Simulation summary

- orthorhombic NbTaSc<sub>2</sub>O<sub>8</sub> in #51, 2 + 2 superlattice: SevenNet-0 (machine-learned potential) mean atomic volume 12.3 Å³/atom
- CuPt-ordered InGaP2 in R3m: DFT-PBE unit cell dimension a 4.053 angstrom, c-axis lattice parameter 19.93 angstrom, ρ<sub>calc</sub> 4.331 g/cm3, mean NN distance 2.434 angstrom, average bond length from Ga to its 4 closest atoms 2.435 angstrom
- MoSeTe, sheet, two layers, parallel, Se over a hollow: PBE+D3(BJ) (remark: doubtful) ionisation energy 4.12 eV
- trigonal InScB<sub>2</sub>N<sub>4</sub> in #156, 2 + 2 superlattice: SCAN calculated band gap 0.63 eV
- Pb3CdSe4 in C2/m: MACE-MPA-0 (machine-learned potential) K<sub>0</sub> 45 GPa
- ScNbRu2 in Fm-3m: DFT-PBEsol mean atomic volume 15.6 Å³/atom
- ordered In<sub>0.5</sub>Ga<sub>0.5</sub>Te, freestanding sheet, two layers, turned 180°, Te over a hollow: r2SCAN+D3(BJ) (remark: doubtful) ionisation energy 4.97 eV
- GaIn<sub>2</sub>Se<sub>4</sub>, freestanding sheet, two layers, turned 180°, Se over Se: PBE+D3(BJ) unit cell dimension a 4.075 angstrom, mean NN distance 2.581 angstrom, geometric thickness (center to center of the outermost atoms) 24.39 angstrom, centre-to-centre interlayer spacing 14.07 angstrom
- monoclinic Al<sub>2</sub>GaInO<sub>6</sub> in #6, 2 + 2 superlattice: optB86b-vdW electron band mass 0.31 mₑ
- rhombohedral Li<sub>2</sub>NaKCl<sub>2</sub>I<sub>2</sub> in #160, 1 + 1 superlattice: r2SCAN+D3(BJ) electron band mass 0.43 mₑ
- tetragonal Zn<sub>4</sub>S<sub>2</sub>TeSe in #121: DFT-PBE mean atomic volume 23.4 Å³/atom
- tetragonal Ni<sub>2</sub>CuCoFe<sub>4</sub> in #123, 1 + 1 superlattice: DFT-PBE mean atomic volume 11.5 Å³/atom
- InSbSe<sub>2</sub>Te, freestanding sheet: PBE+D3(BJ) (remark: doubtful) electron affinity (EA) 4.98 eV
- orthorhombic Ni<sub>2</sub>BaAsP in #65, 1 + 1 superlattice: revPBE D(E) averaged from about 0.4 eV below to about 0.4 eV above E<sub>F</sub> 0.690 states/eV per atom
- monoclinic MoZr<sub>2</sub>HfC<sub>2</sub>N<sub>2</sub> in #8, 1 + 1 superlattice: MACE-MPA-0 (machine-learned potential) G<sub>H</sub> 97.19 GPa, polycrystalline Young's modulus (Hill) 251.2 GPa, maximum zone-centre vibrational frequency of the computational cell 454.2 cm⁻¹, isotropic Poisson ratio (VRH) 0.292, longitudinal acoustic velocity (polycrystalline average) 6.193 km/s, transverse acoustic velocity v<sub>T</sub> in polycrystalline form 3.354 km/s
- trigonal AlGaNAs in #156: DFT (LDA) D(E) averaged from about 0.4 eV below to about 0.4 eV above E<sub>F</sub> 0.152 states/eV per atom
- tetragonal Bi<sub>2</sub>Pt<sub>2</sub>LuDy in #115, 1 + 1 superlattice: DFT-PBE magnetic moment 0.79 Bohr magnetons per atom
- orthorhombic Ru<sub>2</sub>SiP in #26: SevenNet-l3i5 (machine-learned potential) K<sub>0</sub> 121 GPa
- trigonal Al<sub>10</sub>WNb in #150, 2 + 2 superlattice: PET-MAD-S 1.6 (machine-learned potential) mean atomic volume 15.5 Å³/atom
- MnFe6Co in Amm2: DFT-PBE magnetic moment 2.01 Bohr magnetons per atom
- SiGe in Pmma, 2 + 2 superlattice: SevenNet-0 (machine-learned potential) mean atomic volume 21.9 Å³/atom
- trigonal IrPd in #164, 4 + 4 superlattice: PET-OMAD-S (machine-learned potential) ΔH<sub>f</sub> 0.07 eV/atom
- ZnSnSe<sub>2</sub>, freestanding sheet, two layers, parallel, Se over a hollow: HSE03 calculated band gap 0.97 eV
- rhombohedral Hg2Zn2TeSSe2 in No. 160, superlattice with 1/1 periodicity: PBE+D3(BJ) mean atomic volume 26.3 Å³/atom